[r2SCAN meta-GGA] HfPd8Sn2 (C2/m): CIELAB lightness L* = 78, colour parameter a* = -1, b* value = 0.00, chroma C* = 1
[r2SCAN meta-GGA] Ca2Pt3AgZn4 (P-4m2): Drude plasma frequency = 4.61 eV, Fermi-surface rms average of v_F = 6.66 ×10⁵ m/s, ρ_0 × λ = 16.3 ×10⁻¹⁶ Ω m², minimum plasma energy ħω_p = 4.56 eV, largest intraband plasma frequency = 4.71 eV, ρ_0λ along the best axis = 16.2 ×10⁻¹⁶ Ω m²
[r2SCAN meta-GGA] ScMgNi (Cmcm): spectral reflectance R(λ) at 450 nm = 56 %, spectral reflectance R(λ) at 550 nm = 60 %, spectral reflectance R(λ) at 633 nm = 64 %, spectral reflectance R(λ) at 650 nm = 64 %
[r2SCAN meta-GGA] Hf3RuN (Cmcm): nearest-neighbour Hf–N distance = 2.26 Å, nearest-neighbour Hf–Ru distance = 2.71 Å
[r2SCAN meta-GGA] Li2PaCl6 (P42/mnm): ΔE_hull = 0.0 meV/atom, E_coh = 4.09 eV/atom, D_calc = 3.40 g/cm³, formation energy with SOC = -2.163 eV/atom
[r2SCAN meta-GGA] SrTiGeO5 (P21/c): electron effective mass along a direction 3° from [001] = 0.95 mₑ, electron mass parallel to the b-axis = 2.1 mₑ, conduction-band effective mass 3° off the bc-plane normal = 3.3 mₑ
[r2SCAN meta-GGA] AuIn6Ge2 (P-62m): mean atomic volume = 23.6 Å³/atom
[r2SCAN+rVV10 shifted to the HSE06 gap] NaTl2SbCl6 (P21/c): optical absorption edge at 1 μm⁻¹ (direct transitions only) = 4.10 eV, theoretical absorption threshold measured from the band-gap energy = 0.15 eV, optical absorption edge at 10 μm⁻¹ (direct transitions only) = 4.23 eV, absorption coefficient at 589 nm from direct transitions = 0.00 per μm, photovoltaic efficiency limit of a 0.5 μm film from direct optical transitions = 0.0 %
[r2SCAN meta-GGA] ScFe2Pd9 (P4/mmm): mean atomic volume = 14.8 Å³/atom
[r2SCAN meta-GGA] HfCuGeAs (P4/nmm): unscreened plasma energy of the conduction electrons = 3.33 eV, minimum Drude plasma frequency over polarization directions = 1.68 eV, lowest bulk plasmon energy = 18.42 eV, α_s (opaque sample) = 48 %, luminous transmittance of a 10 nm thick film = 24 %, spectral extent of optical hyperbolicity = 0.00 eV
[r2SCAN meta-GGA] CrHf2S4 (C2/m): mean atomic volume = 19.1 Å³/atom
[r2SCAN meta-GGA] Zr4CuO2 (Cmcm): mean atoms-in-molecules (AIM) charge on Zr = 1.22 e, mean atoms-in-molecules (AIM) charge on Cu = -1.82 e, mean atoms-in-molecules (AIM) charge on O = -1.52 e